Calculated properties

[HSE06] Li3Fe3CrO8 (C2/m): calculated minimum direct band gap = 2.16 eV